Computed values

We ran PBEsol on HSE06 geometries on the W_Hf–Vac_O complex in m-hafnium oxide (charge 0, spin 1, on the O site with 4 Hf at a mean 2.20 Å, about C1 symmetry, nucleus: Hf with 7 O at 2.04 to 2.25 Å, 3.4 Å from the atom with the most spin) (remark: hardly checked against measurements for such a metal; the isotropic part lacks core polarization) and found that its ¹⁷⁷Hf Fermi contact hyperfine interaction is 13.6 MHz and its ¹⁷⁷Hf anisotropic hyperfine parameter b (A∥ = a + 2b) is 0.34 MHz.